Computed values

TiFe31Pd32 (space group I4/mmm, #139) was studied in r2SCAN, where its bulk modulus equals 177 GPa.
Within r2SCAN, Zr4ZnO2 (space group Cmcm, #63) is found to have an average volume per atom of 15.4 Å^3/atom.
Mg2CdZnS4 (space group Pmn2_1, #31) was studied in the study of doping limits (r2SCAN, against HSE06's band edges), where its Fermi-level limit for hole doping, measured upward from the top of the valence band equals 0.21 eV and its n-type Fermi-level limit below E_C equals -0.07 eV.
Within r2SCAN, HfZn (space group Cmcm) is found to have an average volume per atom of 18.1 Å^3/atom.
The (111) surface of Ga8SbAs7 (space group F-43m) was studied in r2SCAN (remark: may be polar), where its E_surf equals 0.99 J/m2.
YAlSe3 (space group P2_1/c, #14) was studied in HSE06, where its computed VBM–CBM gap equals 2.70 eV.
Within G0W0 from r2SCAN, orthorhombic CaTiO3 (space group Pnma) is found to have a computed offset of the smallest direct gap above the band gap in G0W0 with SOC of 0.00 eV.
Fe13Ga3 (space group Amm2) was studied in r2SCAN, where its heat of formation equals -0.08 eV per atom.
TiIrPt2 (space group P4/mmm, #123) was studied in r2SCAN, where its crystallographic density D_x equals 17.76 g/cm³, its energy above the convex hull of competing phases equals 18 meV/atom, its cohesive energy equals 6.65 eV per atom and its D(E_F) equals 0.58 per eV per atom.
Hg2SnSe4(110) (space group I-4, #82) was studied in r2SCAN+rVV10, where its E_surf equals 0.47 J/m2.
Within HSE06, cobalt niobate (space group P4_2/mnm, #136) is found to have a largest atomic magnetic moment of 2.64 μB, a saturation magnetic polarisation J_s of 0.00 T and an energy advantage of parallel spin alignment over the best alternative arrangement of -2 meV per magnetic atom.
Mg5CdO6 (space group C2/m, #12) was studied in r2SCAN, where its average volume per atom equals 9.9 Å^3/atom.
Zr4GaC3 (space group P6_3/mmc, #194) was studied in r2SCAN, where its γ (most stable face and termination) equals 1.96 J/m2 and its work function Φ for the most stable facet and termination equals 4.49 eV.
Ag2HgSiSe3S (space group P1, #1) was studied in r2SCAN, where its shear modulus G equals 14 GPa and its Young's modulus equals 38 GPa.
Hf3InN (space group Cmcm) was studied in r2SCAN, where its formation energy of the most stable exchange antisite pair equals 3.25 eV.
pyroxene-type BiGaO3 was studied in the study of doping limits (r2SCAN, against HSE06's band edges), where its Fermi-level limit for hole doping, measured upward from the top of the valence band equals 1.10 eV.
Within r2SCAN, HfPtAl (space group P-62m, #189) is found to have a crystallographic density D_x of 12.75 g/cm³, an energy above the convex hull of competing phases of 9 meV/atom, a cohesive energy of 6.32 eV per atom and a D(E_F) of 0.65 per eV per atom.
Within r2SCAN, the (10-12) surface of Mn10Sn3Si3 (space group P-62m) is found to have a WF of 4.32 eV.
Within band alignment in G0W0 (on r2SCAN's bands), bismuth tungstate(110) (space group C2/m, #12) (remark: about 0.4 eV more on a face of like energy; the crystal distorts in a learned potential) is found to have a G0W0 ionization potential of 6.93 eV and a G0W0 electron affinity of 3.65 eV.
Within r2SCAN, cubic SrTiO3 (space group Pm-3m) is found to have an energy separation to the next conduction band at the CBM of 0.00 eV, a closest approach in energy of the top valence band to the next lower band around the VBM of 0.00 eV, an effective hole mass m_h* along the direction of smallest mass of 1.84 m0, a m_h* along the heaviest direction of 1.84 m0, a magnitude of the exchange splitting of the valence band edge of 0.00 eV and a separation ΔE between the top valence band and the next lower band at the hole band edge of 0.00 eV.
Ba3Mo2O7 (space group I4/mmm) was studied in a search for hops corrected in HSE06 (with a learned potential, which alone relaxed some or all structures), where its HSE06 diffusion barrier for interstitial copper along the most favourable path equals 0.159 eV.
Within r2SCAN, against HSE06's band edges, V on Sc's site in La3Sc5O12 (space group Ia-3d) is found to have a defect donor level below the conduction band edge of 1.44 eV, a trap depth of the deepest defect level, relative to the nearest band edge of 2.06 eV and an acceptor energy level E_A measured from the top of the valence band of 4.96 eV.
Within r2SCAN, Li9BaPd3 (space group C2/m, #12) is found to have a net magnetization of 0.00 μB per atom.
Within r2SCAN, Hf5VSb2 (space group I4/mcm, #140) is found to have an average volume per atom of 21.0 Å^3/atom.
Within r2SCAN+rVV10, chalcopyrite MgSiP2 (space group I-42d) is found to have a heat of formation of -0.52 eV per atom.
Interstitial boron in ZrNi4In (space group F-43m, #216) was studied in r2SCAN, where its binding energy of an extra boron atom to the host lattice equals -1.32 eV, its change in cell volume induced by one extra boron atom equals 10.6 Å3 and its M_tot(host cell + one B atom) − M_tot(host cell) equals 1.36 μB.
Within HSEsol, RbCu3S2 (space group C2/m, #12) is found to have a heat of formation of -0.62 eV per atom.
Within HSEsol, Y7In8AlTe16 (space group R-3m, #166) is found to have a computed VBM–CBM gap of 0.00 eV.
The (100) surface of Ag2CdSnTe2Se2 (space group C2) was studied in r2SCAN+rVV10, where its VBM depth below vacuum equals 5.31 eV.
Within r2SCAN, K2MgSnTe4 (space group I-42m, #121) is found to have a shear modulus G of 11 GPa and a Young's modulus of 29 GPa.
Within r2SCAN+rVV10, NbCd7Sn8Sb8As8 (space group P1, #1) is found to have a heat of formation of -0.06 eV per atom.
Within r2SCAN+U, CaFe2Si4O12 (space group C2, #5) is found to have a largest atomic magnetic moment of 4.06 μB, a saturation magnetic polarisation J_s of 0.00 T and an energy advantage of parallel spin alignment over the best alternative arrangement of -8 meV per magnetic atom.